DFT results

Within DFT-r2SCAN, ZnGeO3 (R-3) (on the lattice of ZnHfO3) (remark: without LO-TO splitting) is found to have a highest zone-center phonon frequency of 604 cm⁻¹.

Within DFT-r2SCAN, K2BaTa2O7 (I4/mmm) (on the lattice of K2SrTa2O7) (remark: without LO-TO splitting) is found to have a highest zone-center phonon frequency of 828 cm⁻¹.